| compound | symmetry | case | functional | computed energy gap [eV] |
|---|---|---|---|---|
| AgCd4Cu | C2/m | - | HISS | 0.00 |
| Al6CoGe2 | P-6 | -1.5% uniaxial strain along [11-20] | PBEsol+DMFT | 0.00 |